{"compound": "trigonal BaMg2P2", "space_group": "P-3m1, No. 164", "method": "AMSET without the carriers' screening of phonons (r²SCAN's bands fitted to HSE06's, with spin-orbit coupling)", "mobility of electrons at 900 K by AMSET [cm²/(V s)]": 13, "peak power factor with electrons at 900 K by AMSET [μW/(cm K²)]": 19.6, "Seebeck coefficient with 10¹⁹ electrons per cm³ at 900 K by AMSET [μV/K]": -462, "peak figure of merit with electrons at 900 K for an assumed lattice": 0.96, "mobility of electrons at 900 K by AMSET along the second-best axis [cm²/(V s)]": 19, "rate at which polar phonons scatter electrons in the pure crystal at 900 K [per ps]": 274.0}
{"compound": "triclinic BaNb4O10", "space_group": "P1, No. 1", "system": "temperature: 300", "method": "Boltzmann equation in PET-MAD, on a structure that the potential relaxed and DFT didn't", "remark": "without scattering by electrons", "mean lattice thermal conductivity at 300 K by the Boltzmann equation in a learned potential [W/(m K)]": 4.74, "lattice thermal conductivity in its best direction at 300 K by the Boltzmann equation in a learned potential [W/(m K)]": 9.00, "lattice thermal conductivity in its worst direction at 300 K by the Boltzmann equation in a learned potential [W/(m K)]": 2.09, "ratio of the best direction's lattice thermal conductivity to the worst's at 300 K by the Boltzmann equation in a learned potential": 4.31, "mean lattice thermal conductivity with one isotope of each element at 300 K by the Boltzmann equation in a learned potential [W/(m K)]": 4.75, "lattice thermal conductivity along a at 300 K by the Boltzmann equation in a learned potential [W/(m K)]": 5.90}